Relaxed structures from a DFT study of an ordered alloy with Sn on 1 of 16 Mo sites in Mo (Im-3m); neutral Mo15Sn cell of symmetry Pm-3m, in tension along [100]

They can include metastable forms, forms that only their symmetry keeps from distorting, and reference structures, such as a clean host or a free molecule. Many lattices were held, and may come from another functional.

The crystal with its guest (Mo15Sn), relaxed in r2SCAN with the lattice free:
{"group": "Pm-3m", "cell": {"a": 6.337}, "sites": [["Mo", "1b", 0.5, 0.5, 0.5], ["Mo", "3c", 0, 0.5, 0.5], ["Mo", "3d", 0, 0, 0.5], ["Mo", "8g", 0.2552, 0.2552, 0.2552], ["Sn", "1a", 0, 0, 0]]}

The crystal with its guest (Mo15Sn), relaxed in r2SCAN with its tensile strain held at 1% and its other strains free:
{"group": "P4/mmm", "cell": {"a": 6.319, "c": 6.401}, "sites": [["Mo", "1b", 0, 0, 0.5], ["Mo", "1c", 0.5, 0.5, 0], ["Mo", "1d", 0.5, 0.5, 0.5], ["Mo", "2e", 0, 0.5, 0.5], ["Mo", "2f", 0, 0.5, 0], ["Mo", "8r", 0.2551, 0.2551, 0.2555], ["Sn", "1a", 0, 0, 0]]}

The crystal with its guest (Mo15Sn), relaxed in r2SCAN with its tensile strain held at 2.5% and its other strains free:
{"group": "P4/mmm", "cell": {"a": 6.293, "c": 6.496}, "sites": [["Mo", "1b", 0, 0, 0.5], ["Mo", "1c", 0.5, 0.5, 0], ["Mo", "1d", 0.5, 0.5, 0.5], ["Mo", "2e", 0, 0.5, 0.5], ["Mo", "2f", 0, 0.5, 0], ["Mo", "8r", 0.2549, 0.2549, 0.256], ["Sn", "1a", 0, 0, 0]]}

The crystal with its guest (Mo15Sn), relaxed in r2SCAN with its tensile strain held at 5% and its other strains free:
{"group": "P4/mmm", "cell": {"a": 6.25, "c": 6.654}, "sites": [["Mo", "1b", 0, 0, 0.5], ["Mo", "1c", 0.5, 0.5, 0], ["Mo", "1d", 0.5, 0.5, 0.5], ["Mo", "2e", 0, 0.5, 0.5], ["Mo", "2f", 0, 0.5, 0], ["Mo", "8r", 0.2545, 0.2545, 0.257], ["Sn", "1a", 0, 0, 0]]}

The crystal with its guest (Mo15Sn), relaxed in r2SCAN with its tensile strain held at 7.5% and its other strains free:
{"group": "P4/mmm", "cell": {"a": 6.206, "c": 6.813}, "sites": [["Mo", "1b", 0, 0, 0.5], ["Mo", "1c", 0.5, 0.5, 0], ["Mo", "1d", 0.5, 0.5, 0.5], ["Mo", "2e", 0, 0.5, 0.5], ["Mo", "2f", 0, 0.5, 0], ["Mo", "8r", 0.254, 0.254, 0.2581], ["Sn", "1a", 0, 0, 0]]}

The crystal with its guest (Mo15Sn), relaxed in r2SCAN with its tensile strain held at 10% and its other strains free:
{"group": "P4/mmm", "cell": {"a": 6.157, "c": 6.971}, "sites": [["Mo", "1b", 0, 0, 0.5], ["Mo", "1c", 0.5, 0.5, 0], ["Mo", "1d", 0.5, 0.5, 0.5], ["Mo", "2e", 0, 0.5, 0.5], ["Mo", "2f", 0, 0.5, 0], ["Mo", "8r", 0.2534, 0.2534, 0.2593], ["Sn", "1a", 0, 0, 0]]}

The crystal with its guest (Mo15Sn), relaxed in r2SCAN with its tensile strain held at 15% and its other strains free:
{"group": "P4/mmm", "cell": {"a": 6.047, "c": 7.288}, "sites": [["Mo", "1b", 0, 0, 0.5], ["Mo", "1c", 0.5, 0.5, 0], ["Mo", "1d", 0.5, 0.5, 0.5], ["Mo", "2e", 0, 0.5, 0.5], ["Mo", "2f", 0, 0.5, 0], ["Mo", "8r", 0.2522, 0.2522, 0.2627], ["Sn", "1a", 0, 0, 0]]}

The crystal with its guest (Mo15Sn), relaxed in r2SCAN with its tensile strain held at 17.5% and its other strains free:
{"group": "P4/mmm", "cell": {"a": 5.986, "c": 7.446}, "sites": [["Mo", "1b", 0, 0, 0.5], ["Mo", "1c", 0.5, 0.5, 0], ["Mo", "1d", 0.5, 0.5, 0.5], ["Mo", "2e", 0, 0.5, 0.5], ["Mo", "2f", 0, 0.5, 0], ["Mo", "8r", 0.2519, 0.2519, 0.2638], ["Sn", "1a", 0, 0, 0]]}

The crystal with its guest (Mo15Sn), relaxed in r2SCAN with its tensile strain held at 12.5% and its other strains free:
{"group": "P4/mmm", "cell": {"a": 6.104, "c": 7.13}, "sites": [["Mo", "1b", 0, 0, 0.5], ["Mo", "1c", 0.5, 0.5, 0], ["Mo", "1d", 0.5, 0.5, 0.5], ["Mo", "2e", 0, 0.5, 0.5], ["Mo", "2f", 0, 0.5, 0], ["Mo", "8r", 0.2528, 0.2528, 0.2609], ["Sn", "1a", 0, 0, 0]]}

The crystal with its guest (Mo15Sn), relaxed in PBEsol with the lattice free:
{"group": "Pm-3m", "cell": {"a": 6.296}, "sites": [["Mo", "1b", 0.5, 0.5, 0.5], ["Mo", "3c", 0, 0.5, 0.5], ["Mo", "3d", 0, 0, 0.5], ["Mo", "8g", 0.2552, 0.2552, 0.2552], ["Sn", "1a", 0, 0, 0]]}

The crystal with its guest (Mo15Sn), relaxed in PBEsol with its tensile strain held at 1% and its other strains free:
{"group": "P4/mmm", "cell": {"a": 6.277, "c": 6.359}, "sites": [["Mo", "1b", 0, 0, 0.5], ["Mo", "1c", 0.5, 0.5, 0], ["Mo", "1d", 0.5, 0.5, 0.5], ["Mo", "2e", 0, 0.5, 0.5], ["Mo", "2f", 0, 0.5, 0], ["Mo", "8r", 0.2551, 0.2551, 0.2555], ["Sn", "1a", 0, 0, 0]]}

The crystal with its guest (Mo15Sn), relaxed in PBEsol with its tensile strain held at 2.5% and its other strains free:
{"group": "P4/mmm", "cell": {"a": 6.249, "c": 6.453}, "sites": [["Mo", "1b", 0, 0, 0.5], ["Mo", "1c", 0.5, 0.5, 0], ["Mo", "1d", 0.5, 0.5, 0.5], ["Mo", "2e", 0, 0.5, 0.5], ["Mo", "2f", 0, 0.5, 0], ["Mo", "8r", 0.2549, 0.2549, 0.2561], ["Sn", "1a", 0, 0, 0]]}

The crystal with its guest (Mo15Sn), relaxed in PBEsol with its tensile strain held at 5% and its other strains free:
{"group": "P4/mmm", "cell": {"a": 6.205, "c": 6.611}, "sites": [["Mo", "1b", 0, 0, 0.5], ["Mo", "1c", 0.5, 0.5, 0], ["Mo", "1d", 0.5, 0.5, 0.5], ["Mo", "2e", 0, 0.5, 0.5], ["Mo", "2f", 0, 0.5, 0], ["Mo", "8r", 0.2545, 0.2545, 0.257], ["Sn", "1a", 0, 0, 0]]}

The crystal with its guest (Mo15Sn), relaxed in PBEsol with its tensile strain held at 7.5% and its other strains free:
{"group": "P4/mmm", "cell": {"a": 6.158, "c": 6.768}, "sites": [["Mo", "1b", 0, 0, 0.5], ["Mo", "1c", 0.5, 0.5, 0], ["Mo", "1d", 0.5, 0.5, 0.5], ["Mo", "2e", 0, 0.5, 0.5], ["Mo", "2f", 0, 0.5, 0], ["Mo", "8r", 0.2539, 0.2539, 0.2582], ["Sn", "1a", 0, 0, 0]]}

The crystal with its guest (Mo15Sn), relaxed in PBEsol with its tensile strain held at 10% and its other strains free:
{"group": "P4/mmm", "cell": {"a": 6.11, "c": 6.925}, "sites": [["Mo", "1b", 0, 0, 0.5], ["Mo", "1c", 0.5, 0.5, 0], ["Mo", "1d", 0.5, 0.5, 0.5], ["Mo", "2e", 0, 0.5, 0.5], ["Mo", "2f", 0, 0.5, 0], ["Mo", "8r", 0.2533, 0.2533, 0.2594], ["Sn", "1a", 0, 0, 0]]}

The crystal with its guest (Mo15Sn), relaxed in PBEsol with its tensile strain held at 15% and its other strains free:
{"group": "P4/mmm", "cell": {"a": 5.997, "c": 7.24}, "sites": [["Mo", "1b", 0, 0, 0.5], ["Mo", "1c", 0.5, 0.5, 0], ["Mo", "1d", 0.5, 0.5, 0.5], ["Mo", "2e", 0, 0.5, 0.5], ["Mo", "2f", 0, 0.5, 0], ["Mo", "8r", 0.2522, 0.2522, 0.2628], ["Sn", "1a", 0, 0, 0]]}

The crystal with its guest (Mo15Sn), relaxed in PBEsol with its tensile strain held at 12.5% and its other strains free:
{"group": "P4/mmm", "cell": {"a": 6.054, "c": 7.083}, "sites": [["Mo", "1b", 0, 0, 0.5], ["Mo", "1c", 0.5, 0.5, 0], ["Mo", "1d", 0.5, 0.5, 0.5], ["Mo", "2e", 0, 0.5, 0.5], ["Mo", "2f", 0, 0.5, 0], ["Mo", "8r", 0.2526, 0.2526, 0.2612], ["Sn", "1a", 0, 0, 0]]}

The crystal with its guest (Mo15Sn), relaxed in RPBE with the lattice free:
{"group": "Pm-3m", "cell": {"a": 6.389}, "sites": [["Mo", "1b", 0.5, 0.5, 0.5], ["Mo", "3c", 0, 0.5, 0.5], ["Mo", "3d", 0, 0, 0.5], ["Mo", "8g", 0.2554, 0.2554, 0.2554], ["Sn", "1a", 0, 0, 0]]}

The crystal with its guest (Mo15Sn), relaxed in RPBE with its tensile strain held at 1% and its other strains free:
{"group": "P4/mmm", "cell": {"a": 6.37, "c": 6.453}, "sites": [["Mo", "1b", 0, 0, 0.5], ["Mo", "1c", 0.5, 0.5, 0], ["Mo", "1d", 0.5, 0.5, 0.5], ["Mo", "2e", 0, 0.5, 0.5], ["Mo", "2f", 0, 0.5, 0], ["Mo", "8r", 0.2553, 0.2553, 0.2557], ["Sn", "1a", 0, 0, 0]]}

The crystal with its guest (Mo15Sn), relaxed in RPBE with its tensile strain held at 2.5% and its other strains free:
{"group": "P4/mmm", "cell": {"a": 6.343, "c": 6.548}, "sites": [["Mo", "1b", 0, 0, 0.5], ["Mo", "1c", 0.5, 0.5, 0], ["Mo", "1d", 0.5, 0.5, 0.5], ["Mo", "2e", 0, 0.5, 0.5], ["Mo", "2f", 0, 0.5, 0], ["Mo", "8r", 0.255, 0.255, 0.2562], ["Sn", "1a", 0, 0, 0]]}

The crystal with its guest (Mo15Sn), relaxed in RPBE with its tensile strain held at 5% and its other strains free:
{"group": "P4/mmm", "cell": {"a": 6.298, "c": 6.708}, "sites": [["Mo", "1b", 0, 0, 0.5], ["Mo", "1c", 0.5, 0.5, 0], ["Mo", "1d", 0.5, 0.5, 0.5], ["Mo", "2e", 0, 0.5, 0.5], ["Mo", "2f", 0, 0.5, 0], ["Mo", "8r", 0.2546, 0.2546, 0.2573], ["Sn", "1a", 0, 0, 0]]}

The crystal with its guest (Mo15Sn), relaxed in RPBE with its tensile strain held at 7.5% and its other strains free:
{"group": "P4/mmm", "cell": {"a": 6.253, "c": 6.868}, "sites": [["Mo", "1b", 0, 0, 0.5], ["Mo", "1c", 0.5, 0.5, 0], ["Mo", "1d", 0.5, 0.5, 0.5], ["Mo", "2e", 0, 0.5, 0.5], ["Mo", "2f", 0, 0.5, 0], ["Mo", "8r", 0.2541, 0.2541, 0.2584], ["Sn", "1a", 0, 0, 0]]}

The crystal with its guest (Mo15Sn), relaxed in RPBE with its tensile strain held at 10% and its other strains free:
{"group": "P4/mmm", "cell": {"a": 6.203, "c": 7.028}, "sites": [["Mo", "1b", 0, 0, 0.5], ["Mo", "1c", 0.5, 0.5, 0], ["Mo", "1d", 0.5, 0.5, 0.5], ["Mo", "2e", 0, 0.5, 0.5], ["Mo", "2f", 0, 0.5, 0], ["Mo", "8r", 0.2535, 0.2535, 0.2598], ["Sn", "1a", 0, 0, 0]]}

The crystal with its guest (Mo15Sn), relaxed in RPBE with its tensile strain held at 15% and its other strains free:
{"group": "P4/mmm", "cell": {"a": 6.091, "c": 7.347}, "sites": [["Mo", "1b", 0, 0, 0.5], ["Mo", "1c", 0.5, 0.5, 0], ["Mo", "1d", 0.5, 0.5, 0.5], ["Mo", "2e", 0, 0.5, 0.5], ["Mo", "2f", 0, 0.5, 0], ["Mo", "8r", 0.2523, 0.2523, 0.2635], ["Sn", "1a", 0, 0, 0]]}

The crystal with its guest (Mo15Sn), relaxed in RPBE with its tensile strain held at 17.5% and its other strains free:
{"group": "P4/mmm", "cell": {"a": 6.025, "c": 7.507}, "sites": [["Mo", "1b", 0, 0, 0.5], ["Mo", "1c", 0.5, 0.5, 0], ["Mo", "1d", 0.5, 0.5, 0.5], ["Mo", "2e", 0, 0.5, 0.5], ["Mo", "2f", 0, 0.5, 0], ["Mo", "8r", 0.2522, 0.2522, 0.264], ["Sn", "1a", 0, 0, 0]]}

The crystal with its guest (Mo15Sn), relaxed in RPBE with its tensile strain held at 12.5% and its other strains free:
{"group": "P4/mmm", "cell": {"a": 6.149, "c": 7.187}, "sites": [["Mo", "1b", 0, 0, 0.5], ["Mo", "1c", 0.5, 0.5, 0], ["Mo", "1d", 0.5, 0.5, 0.5], ["Mo", "2e", 0, 0.5, 0.5], ["Mo", "2f", 0, 0.5, 0], ["Mo", "8r", 0.2528, 0.2528, 0.2617], ["Sn", "1a", 0, 0, 0]]}
